rev-vdW-DF2//r2SCAN+rVV10 gives the etch reaction SrF2(s) + C2H6(g) → SrF(C2H5)(g) + HF(g) of SrF<sub>2</sub> (bulk) [Fm-3m] (remark: only r2SCAN+rVV10 has a lab check's verdict) an overall reaction energy per removed atom of 7.03 eV.

rev-vdW-DF2 gives the band of the rock of CH3 bonded to Si (mixed with the antisymmetric Si-C stretch of CH3 bonded to Si; the 3rd highest in wavenumber of 3 such; one mode per cell) at the reacting site before the step O-H* + O-SiMe2(NMe2)* → (O)2SiMe2* + HNMe2 (earlier: SiMe2(NMe2)2 binds at O-H and loses NMe2 as HNMe2) on amorphous SiO<sub>2</sub> with 4.1 OH/nm² (slab model with a cell area of 1.5 nm²) (remark: not checked against measurements; one small patch, and a learned potential made the glass) an out-of-plane IR intensity per cell of 0.0 km/mol.

LAK on r2SCAN geometries gives a Zn atom (bonded to 4 O; 3.55 Å from the defect) at an O vacancy holding one H (charge +1; as H on metal; the missing O was bonded to 2 In, 1 Ga and 1 Zn; nearest metals In at 2.1 Å, In at 2.2 Å, Ga at 2.2 Å, Zn at 2.6 Å and Zn at 3.6 Å) in amorphous In-Ga-Zn oxide (In:Ga:Zn = 1:3:2) (remark: such values missed their lab check; a learned potential made the glass) a C_Q (e²qQ/h) of ⁶⁷Zn of 21.2 MHz.

a collision-limit estimate on ωB97M(2)//PBE0-D3(BJ) gives the gas-phase reaction Cu(hfac)2(NCMe) → Cu(hfac)2 + MeCN (NCMe: acetonitrile, hfac: hexafluoroacetylacetonato) (remark: not checked against measurements; at the collision or kT/h limit) an upper-bound log10 k(p→∞) at 300 °C, with k in s⁻¹ of 13.1.

harmonic transition-state theory on optB88-vdW//rev-vdW-DF2 predicts that the reaction CoCp(CO)* → Co(Cp)* + CO* on Co(0001) (remark: the same calculation in rev-vdW-DF2 missed its lab check on barriers; the saddle has no imaginary mode on a rigid slab; the barrier may be far too high, as the path may not begin at the reactant's lowest pose; an earlier saddle may be higher) has a log10(k<sub>1</sub>/s⁻¹), forward step, T = 200 °C of 4.8, a log10(k<sub>1</sub>/s⁻¹), forward step, T = 300 °C of 6.2, a log10(k<sub>1</sub>/s⁻¹), forward step, T = 400 °C of 7.2 and a log10(k<sub>rev</sub>/s⁻¹) at 300 °C, per site at unit coverages of 6.3.

r2SCAN + Landauer transport gives Al-for-Ni substitution at the (110) twin boundary of MnP-structure NiSi (2.94 solutes per nm² of boundary) (remark: this method missed its lab check on pure metals' clean boundaries; the solute changed the boundary's structure; may not be converged) a Δγ<sub>GB</sub> (specific resistance change from the clean GB) of 0.11 fΩ m², a specific resistance (resistance × area) of 1.28 fΩ m², an average electron reflection coefficient of 43.7 % and a Landauer G/A of 0.3405 ×10¹⁵ S/m².

RPBE ΔSCF on r2SCAN+rVV10 geometries predicts that a C atom (in CH3Al; bonded to 3 H and Al) of reacted AlMe3 (split into CH3Al (on Ru) and 2 × CH3 (on Ru)) on bare (0001)-oriented ruthenium surface (θ = 0.99 nm⁻²) (remark: its lab check passed, but had no case like this; other products may be lower) has a C 1s BE (vs. E<sub>F</sub>, one-point calibration to experiment) of 283.59 eV.

PBEsol (partly with r2SCAN force constants) + T-matrix and Boltzmann transport gives a substitutional manganese dopant in C [Fd-3m] (defect charge -1, concentration 1e20 cm⁻³, carrier-phonon scattering not included) (remark: the same calculation in r2SCAN missed its lab check on dopants that give free carriers; from a small supercell, whose images affect the defect strongly) a relative decrease in lattice thermal conductivity κ<sub>L</sub> at 300 K of 74 % and a 1/κ<sub>defective</sub> − 1/κ<sub>pristine</sub> at 300 K of 1.2 m K/kW.

HSE06 on r2SCAN geometries predicts that a Zn atom (bonded to 4 O and 1 H; to 4 O without the defect; 1.90 Å from the defect) at an O vacancy holding one H (charge -1; as H on metal; the missing O was bonded to 1 In and 3 Zn; nearest metals In at 1.4 Å, Zn at 2.2 Å, Zn at 2.4 Å, Zn at 3.0 Å and In at 3.2 Å) in non-crystalline InGaZnO<sub>4</sub> (remark: such values missed their lab check; a learned potential made the glass; metals trap two of the electrons, and in HSE06 such forms are almost never as stable as charge +1; includes a lasting rearrangement of the glass) has a C_Q (e²qQ/h) of ⁶⁷Zn of -12.4 MHz.

r2SCAN+rVV10 predicts that layered hexagonal (held flat) AlN with Ge on 6.25% of the cation sites and compensating vacancies on 2.08% of the cation sites (stress-free, one quasi-random Al44Ge3N48 cell) (remark: not checked against measurements) has a ΔE relative to wurtzite of 223.3 meV per formula unit.

LDA predicts that HfO<sub>2</sub> (polar orthorhombic Pca2₁) doped with La on 6.25% of the cation sublattice and charge-balanced by vacancies on 1.56% of O sites (zero external stress, random alloy modelled by one Hf<sub>30</sub>La<sub>2</sub>O<sub>63</sub> SQS) (remark: not checked against measurements) has an average high-frequency dielectric constant ε<sub>∞</sub> of 5.14.

transition-state theory on r2SCAN+rVV10 gives the reaction SiH2I2 → SiH2I* + I* on pristine TiN(100) (surface cell area 1.16 nm², p = 10 Pa) (remark: this method missed its lab check on sticking probabilities; no saddle was found; the product can fall back, so it assumes a further step that takes 1 s) a base-10 logarithm of the per-site net rate in s⁻¹ at 150 °C, assuming no competing reactions of -1.5, a base-10 logarithm of the per-site net rate in s⁻¹ at 250 °C, assuming no competing reactions of -1.3, a base-10 logarithm of the per-site net rate in s⁻¹ at 350 °C, assuming no competing reactions of -1.2 and a base-10 logarithm of the per-site net rate in s⁻¹ at 450 °C, assuming no competing reactions of -1.1.

HSE06+rVV10 on r2SCAN+rVV10 geometries predicts that one Mo atom on free-standing monolayer 1T-TiS2 with two S vacancies, one in each face and as close as they can be (remark: not checked against measurements; the empty opening is metastable; assumes that the spin changes freely; a lower state that displaces an atom of the sheet isn't counted) has a through-sheet diffusion barrier from the deepest site of 1.07 eV.

one-shot HSE06 on r2SCAN+rVV10 orbitals and geometries predicts that the 4-cation-layer unsupported (101) slab of anatase TiO<sub>2</sub> (space group I41/amd) ((2×1) surface cell of 39 Å², 2 NH<sub>3</sub> adsorbed per side) (remark: not checked against measurements; these methods wrongly put other TiO2 phases below rutile) has an excess energy over bulk rutile (space group P42/mnm) and isolated NH<sub>3</sub> at 0 K of -102.1 meV per cation and a total energy of the uncleaved crystal relative to that of bulk rutile (space group P42/mnm) of -90.5 meV per cation.

r2SCAN+rVV10//rev-vdW-DF2 predicts that cyclo[CH2CH2CHCHCH] adsorbed on Si-terminated C49-TiSi2(021) (axes a < c < b) (remark: the same calculation in rev-vdW-DF2 missed its lab check) has a ΔE<sub>form</sub> (ref. CH<sub>4</sub>(g) and H<sub>2</sub>(g)) of 4.89 eV.

r2SCAN+rVV10 predicts that the etch step (*O)(*Si)(*SiH)SiF + HF(g) + H2O(g) → (*O)(*Si)SiF2 + *SiH2 + H2O(g) (HF breaking the Si-Si dimer bond, with H2O as the proton's relay; O inserted in one of its back bonds) on dimer-reconstructed Si(100)-(2×1) surface with each dimer atom capped by one H (in-plane supercell area: 1.18 nm2) has a ZPE correction to E<sub>a</sub> (from the adsorbed state) of -0.02 eV, a ZPE correction to E<sub>TS</sub> (referenced to separated reactants) of 0.16 eV, a zero-point contribution to E<sub>coads</sub> of both molecules before reaction of 0.18 eV and a zero-point energy correction to the reaction energy, from separated reactants to separated products of 0.04 eV.

optB88-vdW//rev-vdW-DF2 predicts that the reaction Al(N(CH3)2)Cl* → AlCl* + N(CH3)2* on Al-terminated θ-CuAl2(001) (remark: this method puts whole depositions too far uphill) has a reaction energy at infinite separation of the adsorbed species of 0.85 eV.

HSE06 on r2SCAN geometries gives an O atom (bonded to 1 In and 3 Zn at 1.90 to 2.25 Å) in In-Ga-Zn oxide (amorphous, 5:1:6 metal atomic ratio) (defect-free quenched configuration #2) (remark: such values missed their lab check; a learned potential made the glass) a ¹⁷O quadrupole coupling C_Q (eQV_zz/h) of -1.45 MHz.

rev-vdW-DF2 gives the molybdenum (110) surface with adsorbed AlCl (periodic surface cell of 1.12 square nanometres) a work function of the adsorbate-covered surface at 0.9 per nm² of 5.33 eV, an average net Bader charge on each adsorbate at 0.9 nm^-2 of 0.31 e, a work function of the adsorbate-covered surface at 7.1 per nm² of 5.25 eV, an average net Bader charge on each adsorbate at 7.1 nm^-2 of 0.30 e, a work function of the adsorbate-covered surface at 8.9 per nm² of 5.64 eV and an average net Bader charge on each adsorbate at 8.9 nm^-2 of 0.36 e.

LAK on r2SCAN geometries predicts that a Zn atom (bonded to 5 O; 3.24 Å from the defect) at interstitial H (charge -1; as H on metal; nearest metals Ga at 1.8 Å, In at 2.1 Å, Zn at 2.6 Å, Zn at 2.7 Å and In at 3.0 Å) in In-Ga-Zn oxide (amorphous, 2:1:1 metal atomic ratio) (remark: such values missed their lab check; a learned potential made the glass; usually not the lowest form at this charge) has a C_Q (e²qQ/h) of ⁶⁷Zn of 12.6 MHz.

r2SCAN on r2SCAN+rVV10 geometries gives a surface Ir atom (bonded to 9 Ir, and to Cl of the adsorbate; 1.2 Å below the adsorbate-free surface's top heavy atom) beside adsorbed atomic Cl on Ir(111), with a quarter layer of O in fcc hollows (2×2) (coverage 0.98 per nm²) a Bader atomic charge q(Ir) in the electronic ground state of 0.14 e and a Bader atomic charge q(Ir) in the core-hole final state, hole charge counted of -0.04 e.

rev-vdW-DF2 gives an ordered monolayer of the phosphonic acid C6H6F9O3P (R-PO(OH)2 → RPO3H* + ½ H2, R = 1H,1H,2H,2H-perfluorohexyl) on bare Cu(111) (2.6 molecules per nm², 1 per cell) (remark: this kind of calculation missed its lab check; such tilts were far too large) an inclination of the molecular tails to the surface normal of 45 deg.

LAK predicts that an O vacancy in a stack of amorphous HfO2 and amorphous SiO2 between TiN(001) electrodes with 1.7 more O per nm² (4.1 Å from the electrode's outer plane at interface 2 (with the amorphous SiO2), in the amorphous SiO2, at a site bonded to 2 Si, 8.6×10¹³ per cm²) (remark: one site in one model) has a number of electrons the electrode gains from the defect, from Bader analysis of 0.02.

rev-vdW-DF2 gives SiBr<sub>3</sub>N(CH<sub>3</sub>)<sub>2</sub>/TaSi<sub>2</sub>(10-12) (Si-terminated) an intra-adsorbate C–N bond length of 1.48 angstrom, an intra-adsorbate N–Si bond length of 1.75 angstrom and a longest silicon-bromine bond length in the adsorbate of 2.23 angstrom.